Computed values

r²SCAN+rVV10 with HSE06 band edges predicts that the Si₂N₂O (110) (Cmc2₁)/SnO₂ (100) (P4₂/mnm) interface has a valence band discontinuity ΔE_v (positive if higher in Si₂N₂O) of 0.96 eV and a conduction band discontinuity ΔE_c (positive if higher in Si₂N₂O) of 4.75 eV.
HSE06 with r²SCAN's spin-orbit shift predicts that a bilayer with CdPSe₃ on top of ZrNI has a theoretical band gap of ZrNI of 1.168 eV and a theoretical band gap of CdPSe₃ of 2.368 eV.
r²SCAN with HSE06 band edges gives an YRh₅ contact on AlN (0001̄) (remark: this method failed its lab check) an n-SBH of 2.23 eV and a p-SBH of 3.37 eV.
r2SCAN meta-GGA predicts that Cr3Ge on H-terminated diamond(111) has an interfacial energy per unit area (γ_int) of 0.66 J/m^2.
r2SCAN meta-GGA gives the amorphous SiO₂/largely crystalline HfO₂ stack with an Al–Ba oxide layer, 75% Al and 25% Ba (remark: a learned potential made the glass) a threshold voltage shift ΔV_th of -0.430 V, a thickness increment Δt of 2.224 Å and an energy per cation with respect to the bulk crystalline oxide of -0.260 eV.
r2SCAN meta-GGA gives a-HfO₂ with a crystalline AuRu overlayer, with 4.5 O/nm² at the interface (remark: a learned potential made the glass) a work function of the separated electrode of 5.810 eV and an unrelaxed work of separation of 2.037 J/m^2.
r²SCAN+rVV10 gives SrIn₂P₂ (0001) (P6₃/mmc) on a HfZrO₄ (001) (P2₁) [ferroelectric hafnia (100)] substrate an ideal work of separation of 1.01 J/m^2, a shortest interfacial contact distance of 2.19 Å and a dipole potential step across the interface of -0.31 eV.
r²SCAN+rVV10 gives Cu₂ZnSiTe₄ (001) (I4̄2m) on a ZrO₂ (001) (P4₂/nmc) substrate an ideal work of separation of 0.52 J/m^2, a shortest interfacial contact distance of 1.95 Å and a dipole potential step across the interface of 0.46 eV.